DFT results

RbBiO3 in Pm-3m, no. 221
functional: r²SCAN, from the optical spectrum
intraband plasma frequency: 2.51 eV

Rh2AlGe2 in P-3m1
functional: PBEsol
calculated density: 8.13 g/cm³
electronic DOS g(E_F): 0.21 per eV per atom

ordered Cs1.5Na0.5Se in Cmcm, no. 63
functional: r2SCAN
ΔE_f: -1.20 eV per atom

CsInSi2S6 in I4/mcm, no. 140
functional: r²SCAN+rVV10
shear modulus G: 7.7 GPa
modulus of elasticity: 19.6 GPa

LiCu2As in Fm-3m
functional: PBEsol
ΔE_f: -0.18 eV per atom

Mg3In in Fm-3m, no. 225, compare: structure
functional: LDA against the same structure
relative energy ΔE_LDA with respect to the trial's reported lower-energy structure: 47 meV per atom

BeSb2 in C222_1, no. 20
functional: r2SCAN
computed band gap: 0.80 eV

Rb3TaO4 in Cm
functional: r²SCAN+rVV10
calculated density: 4.69 g/cm³
ΔE vs. competing phases: 15 meV per atom
cohesive energy per atom: 5.21 eV per atom

GeSiO4 in Cmcm
functional: r2SCAN
ΔE_f: -2.25 eV per atom

Cs2Pt3Te4 in Fddd, no. 70, temperature: 300
functional: Boltzmann equation in PET-MAD, on a structure that the potential relaxed and DFT didn't
off-diagonal fraction κ_OD/κ_L at 300 K (phonon Boltzmann transport, MLFF): 13 %
proportion of heat-carrying phonon scattering due to 4-phonon interactions at 300 K (Peierls-Boltzmann equation, machine-learning force field): 18 %
phonon mean free path at 50% cumulative lattice thermal conductivity at 300 K (BTE, machine-learning potential): 10.4 nm

InAlSiS4 in I222, no. 23
functional: r²SCAN+rVV10
cell volume per atom: 24.8 Å^3/atom

SrGe2P2 in P42mc
functional: r2SCAN
calculated density: 4.15 g/cm³
ΔE vs. competing phases: 21 meV per atom
cohesive energy per atom: 3.84 eV per atom